Simulation summary

With rev-vdW-DF2, we obtain for a single Ru-for-Ni substitution 3.3 Å under the mixed Ni–Si termination of NiSi(010) (c > a > b cell setting) a height of the ruthenium atom over the uppermost atoms of the pristine surface of -3.29 Å, a Ru offset from the lattice site of 0.05 Å, a Ru–Si NN distance of 2.32 Å, a Ru–Ni NN distance of 2.72 Å, a Bader net atomic charge Q(Ru) of -1.02 e and a maximum atomic displacement d_max in the host of 0.10 Å. Calculations on substitutional Ru at a site 4.6 Å below the Ta(110) surface with rev-vdW-DF2 yield a height of the ruthenium atom over the uppermost atoms of the pristine surface of -4.62 Å, a Ru offset from the lattice site of 0.04 Å, a Ru–Ta NN distance of 2.79 Å, a Bader net atomic charge Q(Ru) of -1.24 e and a maximum atomic displacement d_max in the host of 0.09 Å. Calculations on Ru_Sc in Al3Sc(111) (Al/Sc-terminated, site depth 2.6 Å) with rev-vdW-DF2 yield a height of the ruthenium atom over the uppermost atoms of the pristine surface of -2.98 Å, a Ru offset from the lattice site of 0.39 Å, a Ru–Al NN distance of 2.55 Å, a Bader net atomic charge Q(Ru) of -2.29 e and a maximum atomic displacement d_max in the host of 0.22 Å. Calculations on ferromagnetic Ni(111) with one Ni atom at a depth of 4.0 Å replaced by Ru with rev-vdW-DF2 yield a height of the ruthenium atom over the uppermost atoms of the pristine surface of -3.98 Å, a Ru offset from the lattice site of 0.03 Å, a Ru–Ni NN distance of 2.48 Å, a Bader net atomic charge Q(Ru) of -0.03 e, a change in the slab's magnetic moment of -0.1 μB and a maximum atomic displacement d_max in the host of 0.07 Å. Calculations on Ru in place of one Co atom 3.8 Å below the Si-terminated CoSi2(111) surface with rev-vdW-DF2 (remark: a whole plane shifted sideways, so it may depend on the slab's size) yield a height of the ruthenium atom over the uppermost atoms of the pristine surface of -3.47 Å, a Ru offset from the lattice site of 0.31 Å, a Ru–Si NN distance of 2.34 Å, a Bader net atomic charge Q(Ru) of -1.40 e and a maximum atomic displacement d_max in the host of 0.51 Å. Calculations on Ru in place of one Si atom in the top plane of the Mo/Si-terminated tetragonal MoSi2(110) surface with rev-vdW-DF2 yield a height of the ruthenium atom over the uppermost atoms of the pristine surface of 0.18 Å, a Ru offset from the lattice site of 0.18 Å, a Ru–Mo NN distance of 2.58 Å, a Ru–Si NN distance of 2.59 Å, a Bader net atomic charge Q(Ru) of -0.38 e and a maximum atomic displacement d_max in the host of 0.08 Å. Calculations on a single Ru impurity on a lattice site in the uppermost plane of the stepped (211) surface of Ir with rev-vdW-DF2 yield a height of the ruthenium atom over the uppermost atoms of the pristine surface of -0.01 Å, a Ru offset from the lattice site of 0.01 Å, a Ru–Ir NN distance of 2.60 Å, a Bader net atomic charge Q(Ru) of 0.24 e and a maximum atomic displacement d_max in the host of 0.02 Å. Calculations on Ru in place of one Rh atom in the top plane of the Rh(100) surface with rev-vdW-DF2 yield a height of the ruthenium atom over the uppermost atoms of the pristine surface of -0.05 Å, a Ru offset from the lattice site of 0.05 Å, a Ru–Rh NN distance of 2.60 Å, a Bader net atomic charge Q(Ru) of 0.15 e and a maximum atomic displacement d_max in the host of 0.03 Å. With rev-vdW-DF2, we obtain for Ru_Al in Al3Ta(110) (Al-terminated, top-plane site) a height of the ruthenium atom over the uppermost atoms of the pristine surface of -0.10 Å, a Ru offset from the lattice site of 0.10 Å, a Ru–Al NN distance of 2.49 Å, a Ru–Ta NN distance of 2.74 Å, a Bader net atomic charge Q(Ru) of -2.02 e and a maximum atomic displacement d_max in the host of 0.13 Å. Calculations on Ru in place of one Si atom 4.6 Å below the Si-terminated NiSi2(111) surface (Ru relaxes off the site) with rev-vdW-DF2 yield a height of the ruthenium atom over the uppermost atoms of the pristine surface of -2.31 Å, a Ru offset from the lattice site of 2.30 Å, a Ru–Si NN distance of 2.42 Å, a Ru–Ni NN distance of 2.71 Å, a Bader net atomic charge Q(Ru) of -0.67 e and a maximum atomic displacement d_max in the host of 0.25 Å. Calculations on Ru in place of one N atom 2.1 Å below the TiN(100) surface (Ru relaxes off the site) with rev-vdW-DF2 yield a height of the ruthenium atom over the uppermost atoms of the pristine surface of -1.14 Å, a Ru offset from the lattice site of 1.06 Å, a Ru–Ti NN distance of 2.19 Å, a Ru–N NN distance of 2.26 Å, a Bader net atomic charge Q(Ru) of -0.86 e and a maximum atomic displacement d_max in the host of 1.16 Å. With rev-vdW-DF2, we obtain for Ru in place of one Sc atom 4.8 Å below the Sc-terminated ScSi(010) surface (axes c < a < b) (remark: run without spin, though it may be magnetic) a height of the ruthenium atom over the uppermost atoms of the pristine surface of -4.90 Å, a Ru offset from the lattice site of 0.08 Å, a Ru–Si NN distance of 2.56 Å, a Bader net atomic charge Q(Ru) of -0.49 e and a maximum atomic displacement d_max in the host of 0.26 Å. Calculations on substitutional Ru at a top-layer Al site of the Al-terminated γ-TiAl(110) surface (4-atom cell indexing) with rev-vdW-DF2 yield a height of the ruthenium atom over the uppermost atoms of the pristine surface of -0.25 Å, a Ru offset from the lattice site of 0.25 Å, a Ru–Al NN distance of 2.51 Å, a Ru–Ti NN distance of 2.58 Å, a Bader net atomic charge Q(Ru) of -1.71 e and a maximum atomic displacement d_max in the host of 0.11 Å. Calculations on Ru substituting for one Ti atom 0.6 Å beneath the Si/Ti-terminated (131) surface of C54 TiSi2 (lattice parameters a < b < c) with rev-vdW-DF2 yield a height of the ruthenium atom over the uppermost atoms of the pristine surface of -0.83 Å, a Ru offset from the lattice site of 0.22 Å, a Ru–Si NN distance of 2.46 Å, a Bader net atomic charge Q(Ru) of -0.80 e and a maximum atomic displacement d_max in the host of 0.14 Å. With rev-vdW-DF2, we obtain for Ru in place of one Si atom 4.2 Å below the Ru/Si-terminated CsCl-type RuSi(110) surface a height of the ruthenium atom over the uppermost atoms of the pristine surface of -4.20 Å, a Ru offset from the lattice site of 0.01 Å, an interatomic distance between Ru and the closest other Ru of 2.55 Å, a Ru–Si NN distance of 2.89 Å, a Bader net atomic charge Q(Ru) of 0.00 e and a maximum atomic displacement d_max in the host of 0.08 Å. Calculations on a single Ru-for-Mo substitution 1.5 Å under the terminating Si plane of Mo3Si(110) with rev-vdW-DF2 yield a height of the ruthenium atom over the uppermost atoms of the pristine surface of -1.61 Å, a Ru offset from the lattice site of 0.08 Å, a Ru–Mo NN distance of 2.46 Å, a Ru–Si NN distance of 2.66 Å, a Bader net atomic charge Q(Ru) of -0.57 e and a maximum atomic displacement d_max in the host of 0.05 Å. With rev-vdW-DF2, we obtain for a single Ru-for-Al substitution 2.2 Å under the mixed Al–Ir termination of IrAl(110) a height of the ruthenium atom over the uppermost atoms of the pristine surface of -2.17 Å, a Ru offset from the lattice site of 0.07 Å, a Ru–Ir NN distance of 2.55 Å, a Ru–Al NN distance of 2.95 Å, a Bader net atomic charge Q(Ru) of 0.15 e and a maximum atomic displacement d_max in the host of 0.11 Å.